Crystal  Space group  Case  Theory  Remark  Result
Ca$_{3}$La$_{4}$  I4/mmm, tetragonal  -  r2SCAN+D3(BJ)+SOC  -  density of electronic states g(E) within roughly 0.2 eV on either side of the Fermi level 1.227 states/eV per atom
Y$_{4}$CNSe$_{2}$  P2/m, monoclinic  neutral N-site vacancy, pure-element reservoirs, 32-atom supercell  r2SCAN+D3(BJ)  doubtful: it includes the strain energy of another functional's geometry  energy of formation 4.29 eV